HfTa₅W₆ (space group C2/m, monoclinic), neutral Ta on the W site (14-fold site), 24-atom host supercell by r²SCAN => avg. 1NN radial relaxation around the defect (+ outward, − inward) 0.008 Å, greatest distance moved by any host atom 0.040 Å
K₂CdGeO₄(100) slab (space group I-4, tetragonal), film 8.8 angstroms in thickness by HSE => computed minimum direct band gap 3.535 eV
ordered Hf₀.₅Ti₀.₅Cr₂ (space group F-43m, cubic), neutral Hf on the Ti site, 24-atom host supercell by HSE => near-Fermi-level density of states (DOS, window half-width ≈ 0.4 eV) 0.435 states/eV per atom
Ruddlesden-Popper dibarium stannate (space group I4/mmm, tetragonal), Br dopant on an O site (next to 1 Sn), on 1 of 20 sublattice sites by HSE => computed largest energy gap near the Fermi level 3.547 eV, computed ε(lowest unoccupied) − ε(highest occupied) 0.000 eV
Mn₃Ni (space group P6₃/mmc, hexagonal) by PET-OMat-S (machine-learned potential) => compression modulus 112 GPa
copper sulphate, ultrathin sheet by SOGGA => electron affinity 6.7 eV
PtNi₂Cu₅ (space group I4/mmm, tetragonal) by BEEF-vdW => near-Fermi-level density of states (DOS, window half-width ≈ 0.2 eV) 0.657 states/eV per atom
Y8As4PSe3 (space group R-3m), neutral As interstitial, 32-atom cell by DFT-LDA => near-Fermi-level density of states (DOS, window half-width ≈ 0.4 eV) 0.278 states/eV per atom
TaMn₂Ga (space group Fm-3m, cubic), neutral vacancy on the Mn sublattice, 32-atom host supercell by GGA-PBEsol => near-Fermi-level density of states (DOS, window half-width ≈ 0.4 eV) 0.745 states/eV per atom, spin polarization ratio near the Fermi energy -66.61 %, total magnetic moment per cell 16.57 μ_B, max. atomic spin moment ms 1.799 μ_B
Sr₃Ga₂P₄ (space group C2/c, monoclinic), Hg dopant on a Ga site, on 1 of 8 sublattice sites by optB88-vdW (remark: doubtful: it includes the strain energy of another functional's geometry) => substitutional energy 1.7 eV
ScRu₂CoGa₄ (space group R-3m, rhombohedral) by GGA-PBEsol => cell volume per atom 14 Å3/atom
Ag₂CrGaO₄ (space group C2/m, monoclinic), neutral vacancy on the Ag sublattice, 32-atom host supercell by HSE (remark: doubtful) => total magnetic moment per cell 0.000 μ_B, max. atomic spin moment ms 2.575 μ_B
hafnium tungstate (space group P-3m1, trigonal), ultrathin sheet, 2-layer stack by rev-vdW-DF2 => electron affinity 5.4 eV
YbFe₄Ge₂(100) slab (space group P4₂/mnm, tetragonal), film 7.1 angstroms in thickness by r²SCAN (remark: doubtful: it includes the strain energy of another functional's geometry) => surface energy per unit area 1.6 J m⁻²
ordered LiBr₀.₅I₀.₅(010) slab (space group Cm, monoclinic), film 8.6 angstroms in thickness by r2SCAN+D3(BJ)-ATM (remark: doubtful: it includes the strain energy of another functional's geometry) => surface energy per unit area 0.2 J m⁻²
MoRu₃Ni₂ (space group Amm2, orthorhombic) by PET-OMat-S (machine-learned potential) => shear modulus (VRH average) 109.7 GPa, Young's modulus E in the Hill approximation 286.9 GPa, polycrystalline Poisson's ratio ν (Hill average) 0.308, longitudinal wave speed cL in a polycrystal 6.049 km s⁻¹, transverse elastic wave velocity in the polycrystal 3.183 km s⁻¹, Debye temperature (elastic) 448.3 K
ordered Hf₀.₆Zr₀.₄S₀.₂Se₁.₈ (space group Cm, monoclinic) by optB88-vdW (remark: doubtful: it includes the strain energy of another functional's geometry) => E_f -1.5 eV atom⁻¹
YScPd₄Sn₂ (space group R-3m, rhombohedral), Sb dopant on a Sn site, on 1 of 8 sublattice sites by r²SCAN => length of lattice vector a 4.658 Å, unit cell dimension c 23.62 Å, average nearest-neighbor distance at the 14-coordinate dopant site 3.100 Å, relative variation of the volume per atom 0.040 %
In3Ga3SeTe5 (space group Cm), sheet, 1 layer by PET-OMAD-S+D3(BJ) (machine-learned potential) => E_f -0.1 eV atom⁻¹
Cr₃Pd₂, (110)-oriented film, film thickness ~8 Å by rev-vdW-DF2 => workfunction 5.0 eV
TaAu₂Cu, (110)-oriented film, thickness ≈ 8 Å, Pd substituted for the outermost Au by r²SCAN (remark: doubtful) => near-Fermi-level density of states (DOS, window half-width ≈ 0.2 eV) 0.675 states/eV per atom
WTi5C4Si2 (space group P3m1), Bi substituting for Si (next to 6 Ti), 1 in 8 by r²SCAN => substitutional energy 1.3 eV
ScInGe2O7 (space group C2), neutral O vacancy (site 1 of 4), 33-atom cell, from the pure elements by HSE (remark: doubtful: it includes the strain energy of another functional's geometry) => formation enthalpy 3.7 eV
scandium monoantimonide (space group P6₃/mmc, hexagonal), neutral vacancy on the Sb sublattice (site 1 of 2), 32-atom host supercell by r²SCAN => near-Fermi-level density of states (DOS, window half-width ≈ 0.4 eV) 0.347 states/eV per atom